Calculated properties

[revPBE] YCo₄Ni in Cmmm (remark: doubtful: it includes the strain energy of another functional's geometry): energy of mixing from YNi5 and YCo5 in the P6/mmm structure = 4.973 meV/atom